{"formula": "aluminum niobium chloride AlNbCl8", "sg": "Cmcm", "xc": "r2SCAN+rVV10 shifted to the HSE06 gap", "refractive index at 589 nm (along a)": 1.99, "refractive index at 589 nm (along b)": 1.93, "refractive index at 589 nm (along c)": 2.07}
{"formula": "As1 Na1 O4 Rb2", "sg": "P2_1/m", "xc": "r2SCAN shifted to the HSE06 gap", "refractive index at 589 nm (along b)": 1.62, "refractive index at 589 nm (at 18° from a)": 1.63, "refractive index at 589 nm (at 16° from c)": 1.63}
{"formula": "sodium lithium neptunium iodide Na2LiNpI6", "sg": "R3", "xc": "r2SCAN+rVV10 shifted to the HSE06 gap", "refractive index at 589 nm (across c)": 1.93, "refractive index at 589 nm (along c)": 1.96}
{"formula": "Al6 B8 O24 Y1 Yb1", "sg": "R32", "xc": "r2SCAN shifted to the HSE06 gap", "refractive index at 589 nm (across c)": 1.69, "refractive index at 589 nm (along c)": 1.62}